DFT results

At the r2SCAN+U level, orthorhombic NiMg3O4 [Cmmm] shows a conduction-band density-of-states effective mass of 9.1 m0, an effective conduction band density of states (300 K) of 6.9e+20 cm^-3, a gap to the next-higher conduction band in the same spin channel of 0.07 eV, a hole mass of 1.9 m0, a mdh* of 3.2 m0 and an effective density of states at the valence band edge at 300 K of 1.4e+20 cm^-3.
According to r2SCAN+U shifted to the HSE06 gap, monoclinic UTl2I4Br2 [C2/m] has a zero-frequency electronic refractive index of 2.08, a high-frequency dielectric constant of 4.31, an index of refraction n for 589 nm light of 2.18, a long-wavelength refractive-index anisotropy of 0.039, a Δn(589 nm) of 0.050 and a direct absorption onset at α = 1 μm⁻¹ of 2.67 eV.
According to DFT (r2SCAN), tetragonal Zn3Cu4MgLa2 [P-4m2] has an interband ε2 at 0.5 eV of 142, an interband ε2 at 0.75 eV of 67, an interband ε2 at 1 eV of 35, an interband ε2 at 1.25 eV of 22, an interband ε2 at 1.5 eV of 13 and an interband ε2 at 2 eV of 9.6.
According to r2SCAN+rVV10, orthorhombic NpBaS3 [Pnma] has a net magnetization of 0.60 Bohr magnetons per atom.
According to DFT (r2SCAN), Ba2Pd4AgGe3 [P-4m2] has a worst-axis resistivity scaling figure of merit ρ0 × λ of 35.1 ×10⁻¹⁶ Ω m².
At the r2SCAN+rVV10 level, monoclinic SnNpTl2S4 [P2/m] shows a 6s orbital population per Tl atom (occupied states) of 1.9, a band center ε_6s − E_VBM of occupied Tl states of -5.12 eV, a 6p orbital population per Tl atom (occupied states) of 0.9, a 6d orbital population per Np atom (occupied states) of 2.3, a 5f orbital population per Np atom (occupied states) of 3.9 and a band center ε_5f − E_VBM of occupied Np states of -1.61 eV.
At the r2SCAN+rVV10 level, monoclinic U3Ag2S8 [C2/m] shows a net magnetization of 0.15 Bohr magnetons per atom.
According to DFT (r2SCAN), monoclinic ZrSc5As6 [C2/m] has a Bader partial charge averaged over Sc sites of 1.66 e, a Bader partial charge averaged over Zr sites of 1.80 e and a Bader partial charge averaged over As sites of -1.68 e.
At the DFT (r2SCAN) level, tetragonal Pb4Pt [P4/nbm] shows a reflectivity (450 nm) of 61 %, a reflectivity (550 nm) of 62 %, a reflectivity (633 nm) of 71 % and a reflectivity (650 nm) of 72 %.
At the DFT (r2SCAN) level, orthorhombic Au3Ca [Pmmn] shows an ε1 at 633 nm of -13 and an Im(ε) at 633 nm of 16.
At the hybrid DFT (HSE06) level, AgAuF4 [I4/mcm] shows a computed band gap Eg of 2.67 eV.
At the r2SCAN+U level, CaCuF4 [Pnc2] shows a VBM offset between the two spin channels of 0.49 eV and an opposite-spin conduction band edge above the CBM of 2.99 eV.
According to DFT (r2SCAN), the 193Ir Mössbauer spectrum of monoclinic Ir2La4S [C2/m] has a chemical isomer shift of Ir relative to iridium metal of 3.57 mm/s.
According to r2SCAN+U, Ba2MnGe2O7 [P-421m] has an atomic volume of 16.7 Å3/atom.
According to r2SCAN+rVV10, monoclinic SeI2Br6 [C2/c] has a 4p orbital population per Se atom (occupied states) of 3.4, a 5p orbital population per I atom (occupied states) of 4.8, a band center ε_5p − E_VBM of occupied I states of -1.97 eV, a 4p orbital population per Br atom (occupied states) of 5.2 and a band center ε_4p − E_VBM of occupied Br states of -2.03 eV.
At the DFT (r2SCAN) level, trigonal Zn8NbTa3 [P3m1] shows an EFG tensor eigenvalue Vzz for Nb of -1.08 ×10²¹ V/m², a ηQ(Nb) of 0.00, a Nb quadrupolar coupling constant CQ (absolute value) of 8.33 MHz and a highest-frequency Nb NQR line of 1.39 MHz.
According to r2SCAN+rVV10, orthorhombic AsS [Pbcn] has a Bader partial charge averaged over As sites of 0.61 e and a Bader partial charge averaged over S sites of -0.61 e.
At the DFT (r2SCAN) level, orthorhombic GaCoGe [Pnma] shows a 3d orbital population per Co atom (occupied states) of 8.0, an occupied Co 3d band centre relative to EF of -1.94 eV, a 4s orbital population per Ga atom (occupied states) of 1.1, an occupied Ga 4s band centre relative to EF of -7.12 eV, a 4p orbital population per Ga atom (occupied states) of 2.1 and an occupied Ga 4p band centre relative to EF of -4.66 eV.
At the DFT (r2SCAN) level, monoclinic Al9Pt3La2 [C2/c] shows a spontaneous magnetization of 0.033 T and a spin polarisation P(EF) of 33 %.
According to DFT (r2SCAN), rhombohedral Ba7TiB6O18 [R-3] has a formation energy of -3.05 eV per atom.
At the DFT (r2SCAN) level, tetragonal Zn4Au3AgBa2 [P-4m2] shows a σ_abs/V for a small spherical nanoparticle in water at λ = 400–700 nm of 21 μm²/μm³ and a σ_abs/V for a small spherical nanoparticle in water at λ = 700–1350 nm of 4.9 μm²/μm³.
According to DFT (r2SCAN), Y5NiRu4 [P4/mmm] has an ε1 at 633 nm of -3.3 and an Im(ε) at 633 nm of 11.
According to r2SCAN+U+rVV10, orthorhombic FeTlI3 [Pnma] has an average atomic basin volume of thallium from Bader analysis of 31.2 Å³, an average atomic basin volume of iron from Bader analysis of 13.5 Å³ and an average atomic basin volume of iodine from Bader analysis of 41.3 Å³.
At the r2SCAN+rVV10 level, monoclinic C6H4BrCu2N5 [Cc] shows a formation energy of 0.06 eV per atom.
According to DFT (r2SCAN), tetragonal Pd2NaGe2 [I4/mmm] has a formation energy of -0.43 eV per atom.
According to DFT (r2SCAN), tetragonal Ta5GeSi2 [I4/mcm] has a dNN(Si–Si) of 2.42 Å, a closest Ta–Si contact distance of 2.57 Å and a closest Ta–Ge contact distance of 2.73 Å.
At the r2SCAN+U level, monoclinic PdFeBi2O6 [P21/c] shows an EFG tensor eigenvalue Vzz for Bi of -7.92 ×10²¹ V/m², a ηQ(Bi) of 0.69, a Bi quadrupolar coupling constant CQ (absolute value) of 80.8 MHz, a highest-frequency Bi NQR line of 12.9 MHz, an EFG tensor eigenvalue Vzz for Fe of -3.99 ×10²¹ V/m² and a ηQ(Fe) of 0.19.
At the DFT (r2SCAN) level, cubic ZnFe4V [F-43m] shows a σ_abs/V for a small spherical nanoparticle in water at λ = 400–700 nm of 12 μm²/μm³ and a σ_abs/V for a small spherical nanoparticle in water at λ = 700–1350 nm of 4.3 μm²/μm³.
According to r2SCAN+U, rhombohedral MnNaF3 [R3c] has an energy separation to the next valence band of the same spin of 0.00 eV.
According to DFT (r2SCAN), Mn2PdAu2 [C2/m] has an atomic volume of 15.9 Å3/atom.
At the DFT (r2SCAN) level, orthorhombic EuGe [Cmcm] shows a mean interband ε″ (800–2500 nm) of 13.
According to r2SCAN+rVV10, monoclinic C10H8Br4N2Pt [Pc] has a 2p orbital population per N atom (occupied states) of 3.4, a band center ε_2p − E_VBM of occupied N states of -5.73 eV, a 1s orbital population per H atom (occupied states) of 0.7, a band center ε_1s − E_VBM of occupied H states of -5.90 eV, a 5d orbital population per Pt atom (occupied states) of 8.1 and a band center ε_5d − E_VBM of occupied Pt states of -3.51 eV.